Computed values

polar orthorhombic (Pca21) HfO2 with Al on 6.25% of the cation sites and Nb on 6.25% of the cation sites, (001) film at 0% biaxial strain, one quasi-random Hf28Al2Nb2O64 cell, single domain, axis 1 the long one and 3 along the polarization as counted from fluorite; PBEsol (remark: not checked against measurements); piezoelectric constant e33: -1.45 C/m²; piezoelectric constant e31: -2.24 C/m²; piezoelectric constant e32: -1.63 C/m²; piezoelectric constant e15: -0.39 C/m²; piezoelectric constant e24: 0.71 C/m²
Al adatom on Al-terminated A15 Mo3Al(110), ideal surface with the energetically preferred termination; RPBE (remark: not checked against measurements; uses lower magnetic states in which it wasn't relaxed; this ideal face wouldn't be stable in equilibrium); effective formation energy (against the bulk, stoichiometric crystal at 300 °C): 0.05 eV
initially bare CoSi2(111), ending in a Si-Co-Si trilayer, after adsorbing 0.9 H per nm², surface unit cell of 1.10 nm²; r2SCAN+rVV10; number of broken back bonds in the cell: 0.0
reaction (MeCp)* + O* → cyclo[C(CH2)CHCHCHCH]* + OH* on Ir(111); RPBE//rev-vdW-DF2 (remark: not checked against measurements); reaction energy (each species adsorbed separately): -0.12 eV
the gas-phase dissociative ionization e⁻ + Pt(CO)2(CNMe) → Pt(CO)2⁺ + CNMe + 2 e⁻, CNMe: methyl isocyanide; r2SCAN-D4//ωB97X-D3(BJ) (remark: not checked against measurements); thermochemical threshold energy at 0 K: 10.71 eV
low-density non-crystalline InGaZnO4 (mass density 5.53 g/cm³), Zn atom (bonded to 4 O; 2.97 Å from the defect) at interstitial H (charge +1; as a hydroxyl; nearest metals Zn at 2.3 Å, Ga at 2.5 Å, In at 2.6 Å, Zn at 2.8 Å and In at 2.9 Å); HSE06 on r2SCAN geometries (remark: such values missed their lab check; a learned potential made the glass); quadrupole coupling C_Q of ⁶⁷Zn: 4.6 MHz
SiBr2N(CH3)2 adsorbate on Mo3Si(110), Si-terminated; rev-vdW-DF2 (remark: this method missed its lab check); formation energy (against CH4(g), NH3(g), SiH4(g), HBr(g) and H2(g)): -2.06 eV
gas-phase reaction Ru(dmbd)(CO)2 + Si(OH)(NH2)3 → RuH(OSi(NH2)3)(dmbd)(CO)2, second reactant: a molecular model of a silanol on nitride; surface modeled: silicon nitride; dmbd: 2,3-dimethylbutadiene; ωB97M-V//ωB97X-D3(BJ) (remark: not checked against measurements; the new group bends back onto the metal, which a surface may not allow; the path may end in a higher isomer of the product); reaction enthalpy at 298 K: -31.9 kJ/mol; Gibbs energy of reaction at 100 °C and 1 bar: 46.1 kJ/mol; Gibbs energy of reaction at 200 °C and 1 bar: 68.0 kJ/mol; Gibbs energy of reaction at 300 °C and 1 bar: 89.8 kJ/mol; Gibbs energy of reaction at 400 °C and 1 bar: 111.7 kJ/mol
interstitial H in amorphous Ga-Zn oxide (Ga:Zn = 5:1), 174-atom sample no. 1; HSE06 + transition-state theory with r2SCAN prefactors (remark: a learned potential made the glass; the activation energy is too high, to judge by measurements); activation energy of the defect's diffusivity (charge +1, 100 to 400 °C): 1.36 eV; log10 of the diffusivity's Arrhenius prefactor in cm²/s (charge +1, 100 to 400 °C): -1.6
the reaction AlF3* → AlF2* + F* on Rh(211); harmonic transition-state theory on RPBE//rev-vdW-DF2; log10 of the forward rate constant in s⁻¹ (200 °C): 6.1; log10 of the forward rate constant in s⁻¹ (300 °C): 7.3; log10 of the forward rate constant in s⁻¹ (400 °C): 8.2; log10 of the backward rate constant in s⁻¹ (300 °C, per site at unit coverages): 10.4; log10 of the reaction probability per collision from the gas (300 °C): -1.5
a shorted capacitor of tetragonal (P4mm) PbTiO3 (001) between RuO2-ended SrRuO3(001) electrodes, 17 cation planes thick, ending in PbO, cubic perovskite SrRuO3 strained to fit the film, abrupt single-domain model, with Sr in place of all the outermost cations at its top interface; r2SCAN+rVV10 (remark: not checked against measurements; carriers spilled into the film in r2SCAN+rVV10, so barriers and fields reflect a pinned band edge, not the interface; sensitive to spin; a band edge is near the Fermi level in r2SCAN+rVV10, so carriers may spill into the film); difference between the polarities in the two interfaces' mean electron barrier (polarized up minus down): -0.49 eV
SiCl3N(C(CH3)(NCH3))(CH3) adsorbed on Ru/Si-terminated CsCl-type RuSi(110); rev-vdW-DF2 (remark: this method missed its lab check; an adsorbed state has a lower form, perhaps behind a barrier; a lower, chelated state may have been missed); adsorption energy (negative if bound): -0.62 eV; formation energy (against CH4(g), NH3(g), SiH4(g), HCl(g) and H2(g)): 0.84 eV
Ti(NH3)F(a) → TiF(a) + NH3(a), TiN(100), N/Ti termination; r2SCAN+rVV10//rev-vdW-DF2 (remark: the same calculation in rev-vdW-DF2 missed its lab check); activation barrier from the adsorbed reactant: 0.61 eV
gaseous CBrI, name: bromoiodomethylene; ωB97X-D3(BJ); harmonic wavenumber (mode 1 of 3 in ascending order): 163 cm-1; harmonic wavenumber (mode 2 of 3 in ascending order): 552 cm-1; harmonic wavenumber (mode 3 of 3 in ascending order): 699 cm-1
gaseous B(NH3), name: ammineboron; ωB97X-D3(BJ) (remark: the neutral has a lower form); Hirshfeld charge on the B atom: -0.35 e; Hirshfeld charge on the ammine ligand: 0.35 e; Hirshfeld spin population on the B atom: 0.87; Hirshfeld spin population on the ammine ligand: 0.13
bare m-HfO2(001) in a rearranged geometry after 1:2 exchange of oxygen for bromine at 5.7 O sites/nm², reaction O(surface) + Br2(g) → 2 Br(surface) + 1/2 O2(g), surface unit cell of 1.05 nm²; r2SCAN+rVV10 (remark: not checked against measurements; a rebuilt layer, which a real surface needn't reach); mean reaction energy (from zero up to this coverage): 0.18 eV
monoclinic zirconium(IV) oxide (#14), complex formed by an interstitial H atom and an interstitial H atom, charge +1, spin 1/2, about C1 symmetry, nucleus: H with 1 O at 0.98 Å and 1 Zr at 2.39 Å, part of the defect, 3.12 Å from the atom with the most spin; HSE06 (remark: this charge is never the stable one); isotropic ¹H hyperfine coupling a: 0.45 MHz; axial ¹H hyperfine coupling b (A∥ = a + 2b): 1.35 MHz; net spin on the atom (in its Voronoi cell): 0.004 electrons
isolated Ni adatom on the clean (010) surface of NiSi (space group Pnma, shortest axis b); RPBE (remark: the same calculation in r2SCAN+rVV10 missed its lab check on metal adatoms; the thin slab distorts; the surface is metastable, as it has a lower form); adsorption energy from the free atom (negative if bound): -4.715 eV
fluorinated (111) surface of cubic bixbyite In2O3, 3.4 F atoms/nm², reaction In* + 3 F* + 2 HCOOH(g) → In vacancy + InF(HCOO)2(g) + 2 HF(g) at a top In atom (originally bonded to 3 O and 3 F), surface unit cell of 1.78 nm²; rev-vdW-DF2//r2SCAN+rVV10 (remark: r2SCAN+rVV10 missed its lab check on which materials etch); overall reaction energy per atom removed: 4.58 eV
amorphous indium gallium zinc oxide with an atomic ratio of In:Ga:Zn = 2:1:1, O atom (bonded to 2 In and 1 Zn; 3.04 Å from the defect) at an O vacancy holding two H (charge +2; as one H on metal and a hydroxyl; the missing O was bonded to 2 Ga and 1 Zn; nearest metals Ga at 1.8 Å, Ga at 1.9 Å, Zn at 2.1 Å, Ga at 2.5 Å and Ga at 3.7 Å); HSE06 on r2SCAN geometries (remark: such values missed their lab check; a learned potential made the glass); quadrupole coupling C_Q of ¹⁷O: 5.91 MHz
ligand redistribution ZrCl4(g) + SiH2I2(g) → ZrCl3I(g) + SiH2ClI(g); transition-state theory with Eckart tunneling on ωB97M-V//ωB97X-D3(BJ) (remark: not checked against measurements); log10 of the rate constant in cm³ molecule⁻¹ s⁻¹ (100 °C, high-pressure limit): -26.3; log10 of the rate constant in cm³ molecule⁻¹ s⁻¹ (200 °C, high-pressure limit): -23.9; log10 of the rate constant in cm³ molecule⁻¹ s⁻¹ (300 °C, high-pressure limit): -22.3; log10 of the rate constant in cm³ molecule⁻¹ s⁻¹ (400 °C, high-pressure limit): -21.1
isolated neutral Ne–Mg diatomic system, lowest-energy state found, zero impact parameter, as a function of c.m. collision energy; scalar-relativistic MP2 (remark: not checked against measurements); distance of closest approach (at 1 eV): 1.916 Å; distance of closest approach (at 3 eV): 1.532 Å; distance of closest approach (at 10 eV): 1.243 Å; distance of closest approach (at 30 eV): 1.018 Å; distance of closest approach (at 100 eV): 0.779 Å; distance of closest approach (at 300 eV): 0.515 Å
amorphous In-Ga oxide (In:Ga = 1:2), O atom (bonded to 2 Ga; to 1 In and 2 Ga without the defect; 3.16 Å from the defect) at an O vacancy holding two H (charge 0; as two H on metals; the missing O was bonded to 1 In and 2 Ga; nearest metals Ga at 1.9 Å, In at 2.4 Å, In at 3.1 Å, Ga at 3.3 Å and Ga at 3.4 Å); r²SCAN (remark: such values missed their lab check; a learned potential made the glass; includes a lasting rearrangement of the glass); quadrupole coupling C_Q of ¹⁷O: -4.59 MHz; field-gradient asymmetry η: 0.79
the aqueous oxidation of the Si-Si bond of Si(SiH3)(SnH3)(OH)-SiH3 (a cluster model of SiGeSn) by peracetic acid, 3 further explicit waters, etchant at 1 mol/L, multistep oxidation; r2SCAN-D4/SMD//B3LYP-D4 (remark: this method missed its lab check); Gibbs energy barrier at 25 °C (largest rise from the reactants or any minimum reached first): 56.8 kJ/mol; log10 of the Eyring rate per bond in s⁻¹ (25 °C, 1 mol/L of etchant): 2.8
cyclo[C(CHCH3)CHCHCHCH] adsorbed on Ru(10-11); rev-vdW-DF2; shortest bond from adsorbate C to surface Ru: 2.14 Å; longest C-C bond length within the adsorbate: 1.51 Å
B1 magnesium monoxide, P incorporated on the O sublattice, charge state -1, free-carrier scattering neglected, defect concentration 1 × 10²⁰ cm⁻³; HSE06 (partly with r2SCAN force constants) + T-matrix and Boltzmann transport (remark: the same calculation in r2SCAN missed its lab check on dopants that give free carriers; the defect's scattering is probably a little low); lattice thermal conductivity at 200 K: 58.0 W/(m K); lattice thermal conductivity at 400 K: 30.1 W/(m K); lattice thermal conductivity at 600 K: 20.3 W/(m K)
otherwise clean Si(001)-2×1, reaction BH* → B* + H* (decomposition of an adsorbed fragment; the group's H moves to a surface Si atom that is two bonds from its site) bridging the two atoms of one dimer (Si and Si), 2.36 nm² cell; RPBE//r2SCAN+rVV10 (remark: r2SCAN+rVV10 missed its lab check on barriers); activation barrier: 1.68 eV; reverse barrier: 0.98 eV
Zn substituting for one Ta atom at a depth of 3.3 Å in Si-terminated TaSi2(10-12); rev-vdW-DF2 (remark: this method missed its lab check on pure metals); substitution energy (Zn taken from solid Zn, Ta returned to solid Ta): 3.12 eV; segregation energy (from the like site 4.2 Å deep, negative if this site is favored): -0.52 eV
the gas-phase dissociative electron attachment e⁻ + HfMe(OMe) → HfMe⁻ + OCH3; B2GP-PLYP-D3(BJ)//ωB97X-D3(BJ) (remark: not checked against measurements); thermochemical threshold energy at 0 K: 5.26 eV
an isolated pair of neutral N and Zr atoms, lowest electronic state found, spin-unrestricted; scalar-relativistic CCSD(T) (remark: less sure, as one determinant describes the pair poorly; unlike r2SCAN's); net number of unpaired spins (0.8 Å apart): 1
aqueous conversion of [Ce(C6H4O2)(OH)(H2O)4] (distorted pentagonal bipyramidal, doublet, ligand bound by 2 phenolic O) to [Ce(C6H4O2)(OH)(H2O)2] (trigonal bipyramidal, doublet, ligand bound by 2 phenolic O), balanced by liquid water; ligand, in any protonation state: catecholate; PBE0-D3(BJ)/SMD//B3LYP-D4 with no outer waters (remark: not checked against measurements); standard Gibbs energy change at 25 °C: -8.3 kJ/mol
B2 PdSc; r²SCAN (remark: not checked against measurements); product ρλ of resistivity and mean free path (constant mean free path): 7.85 ×10⁻¹⁶ Ω m²